| crystal | symmetry | case | method | remark | result |
|---|---|---|---|---|---|
| MgAu5Cu4 (110) surface | P4/mmm, #123 | thickness t = 9.0 Å | PET-OMat-S (machine-learned potential) | - | E_surf 0.92 J/m2 |
| Mg2CuAl (0001) surface | P63/mmc, #194 | thickness t = 12.6 Å | vdW-DF | doubtful: it includes the strain energy of another functional's geometry | E_surf 0.85 J/m2 |
| BaAuP | P63/mmc, #194 | Sn atom occupying a P lattice site, 25% Sn doping | rev-vdW-DF2 | - | D(E) averaged from about 0.4 eV below to about 0.4 eV above E_F 0.269 states/eV per atom |
| NbRh | P4/mmm, #123 | Mn atom occupying a Nb lattice site, 1-in-16 replacement | DFT-HSE06 | - | substitutional energy 1.93 eV |